Calculations on NbNiOs [P63/mmc] with r2SCAN yield a formation enthalpy of -0.3 eV per atom.

With r2SCAN, we obtain for Fe2Ga3Mn4 [I4/mmm] a formation enthalpy of -0.1 eV per atom.

With r2SCAN+rVV10, we obtain for Cu2MgSe3SiTe [Pmn21] a formation enthalpy of -0.5 eV per atom.

Calculations on Pt7Au [Fm-3m] with r2SCAN yield a formation enthalpy of 0.0 eV per atom.

With r2SCAN, we obtain for GaKSb4 [Pnma] a formation enthalpy of -0.3 eV per atom.

Calculations on AcBiO3 [P21/c] with r2SCAN+rVV10 yield a formation enthalpy of -2.5 eV per atom.

Calculations on Ca2O3V [P-3m1] with r2SCAN+U yield a formation enthalpy of -2.9 eV per atom.

With r2SCAN+rVV10, we obtain for TiTaN2 [P4/mmm] a formation enthalpy of -1.6 eV per atom.

Calculations on zinc borate phosphate [Pna21] with r2SCAN yield a formation enthalpy of -2.1 eV per atom.

With r2SCAN+U, we obtain for Ga4V2O9 [P-3c1] a formation enthalpy of -2.3 eV per atom.

With r2SCAN+rVV10, we obtain for NbRhTe5 [Cmcm] a formation enthalpy of -0.4 eV per atom.

Calculations on PS3Sc4 [Pm-3m] with r2SCAN yield a formation enthalpy of -2.0 eV per atom.